1. h-boron nitride (space group P6_3/mmc), complex of a Mg atom occupying a B lattice site and a vacant N site, at the measured lattice, charge +1, spin 1/2, about Cs symmetry, nucleus: B with 3 N at 1.42 to 1.44 Å, 1.42 Å from the atom with the most spin, mean of 2 alike: PBEsol on HSE06 geometries isotropic ¹¹B hyperfine coupling constant -7.45 MHz, b(¹¹B) (A∥ = a + 2b) 2.22 MHz, ¹¹B quadrupolar coupling constant C_Q 3.50 MHz, spin density integrated over the atom's Voronoi cell 0.004 electrons